{"formula": "Rb2CaCeO4", "sg": "P2/m", "xc": "r2SCAN", "b-axis electron effective mass [mₑ]": 11}